DFT results

A surface O atom (bonded to 4 La; 1.3 Å below the adsorbate-free surface's top heavy atom; one of 2 alike) beside reacted Si2Cl6 (split into Cl4Si2 (on La and O) and 2 × Cl (on La)) on La₂O₃(0001) (hexagonal phase, clean surface) (adsorbate coverage of 0.83 per nm²) was studied in r²SCAN on r²SCAN+rVV10 geometries (remark: other products may be lower; a little less sure, as it converged slowly), where its Bader charge of O (with the core hole, counting its charge) equals -0.85 e.